Calculations on 8H-SiC (P63mc) with TM yield a median of the optical transition energies of 7.351 eV.